DFT results

| Formula | Space group | System | Functional | Remark | Result |
|---|---|---|---|---|---|
| Ge3Si2C | P3m1 | (11-20) surface, 9.2 Å film | PET-MAD-S 1.6 (machine-learned potential) | - | E_surf 0.6 J/m² |
| AgIn5Y3 | P31m | neutral vacancy on the In sublattice (VIn) (12-fold site), 27-atom simulation cell, with respect to the elemental phases | DFT-PBEsol | - | E_f 1.3 eV |
| CuNbRu2Ta2 | P4mm | (110) surface plane, 4.3 Å thick film | DFT-r2SCAN | - | mean nearest-neighbor separation 2.537 angstrom; separation of the film's two opposite outermost atomic planes 2.325 angstrom; shortest interatomic distance d_min 2.517 angstrom |
| ordered Ba0.5Sr0.5PdP | P-3m1 | - | DFT-r2SCAN | - | cell length a 4.173 angstrom; c lattice constant 9.233 angstrom; crystallographic density Dx 5.961 g/cm^3; mean nearest-neighbor separation 2.718 angstrom; shortest interatomic distance d_min 2.409 angstrom |
| AgCd2GaO4 | I-42m | (100) surface, 10.2 Å film | DFT (LDA) | - | calculated lowest direct bandgap 0.315 eV |
| La2O6ScTi | P21/c | (010) surface plane, 8.5 Å thick film | HSEsol | - | net magnetization 0.1 μB/atom |
| Cl6In2KY | R3 | neutral vacancy on the In sublattice (VIn) (site 2 of 2), cell size N_atoms = 30 | SOGGA11-X | - | calculated occupied-unoccupied gap 2.780 eV; net magnetic moment of the simulation cell (spin only) 1 μB; largest on-site spin moment 0.489 μB |
| FeInZr2 | P4/mmm | (110) surface plane, 6.7 Å thick film | DFT-PBEsol | - | E_surf 1.6 J/m² |
| O4SnV | Cmmm | - | DFT-HSE06 | - | calculated E_gap 2.7 eV |
| Cl2Ni3O10Se4 | C2/m | Bi on the Se site (BiSe), 1 out of 8 | DFT-PBEsol | not the ground state | net magnetic moment of the simulation cell (spin only) 11 μB; largest on-site spin moment 1.506 μB |
| Pd4SnY2 | R-3m | (10-11) surface plane, 7.7 Å thick film | WC | - | calculated E_gap 0.0 eV |
| BaIrNiAs2 | I-4m2 | (100) surface, 6.0 Å film | DFT-r2SCAN | - | E_surf 0.8 J/m² |
| As2CuY2 | P63/mmc | - | DFT-r2SCAN | - | V/N 21 Å^3/atom |
| IrMnTi4 | P4/mmm | Ru on the Ir site (RuIr), 1 out of 4 | DFT-PBEsol | - | DOS within ~0.4 eV of EF 1.224 states/eV per atom; largest on-site spin moment 0.000 μB |
| Ru4Sn4Sr3 | I-42m | neutral vacancy on the Ru sublattice (VRu), 33-atom simulation cell, with respect to the elemental phases | PET-MAD-S 1.6 (machine-learned potential) | - | E_f 0.7 eV |
| Al2C3Ti4V | R3m | Si on the C site (Si_C) (site 2 of 3), 1 out of 12 | PET-OMat-S (machine-learned potential) | - | substitutional energy 3.7 eV |
| Cd3PbS4 | Pm | - | DFT-r2SCAN | - | cell length a 7.132 angstrom; b 4.178 angstrom; c lattice constant 7.338 angstrom |
| LaPSY | R3m | (11-20) surface plane, 8.1 Å thick film | DFT-PBEsol | - | DOS within ~0.2 eV of EF 0.450 states/eV per atom |
| SrMgZn | P-6m2 | - | MACE-MPA-0 (machine-learned potential) | - | lowest zone-center optical phonon frequency (negative if imaginary) 83.45 cm-1 |
| Cd2SeTe | Cm | (010) surface, 4.5 Å film | DFT-PBEsol | - | calculated lowest direct bandgap 2.194 eV |
| BrClZr | R3m | sheet, N = 2 layers | HSE06+D3(BJ) | doubtful | VBM depth below vacuum 4.4 eV |
| CuInSTe | Cc | - | WC | doubtful: the gap is so narrow that the bands may be inverted | directionally averaged hole effective mass (harmonic mean) 0.212 mₑ |
| Fe2Ir | C2/m | (110) surface plane, 7.9 Å thick film | HISS | - | calculated E_gap 0.0 eV |
| BaSrSH2 | C2/m | - | WC | - | enthalpy of formation -1.3 eV atom⁻¹ |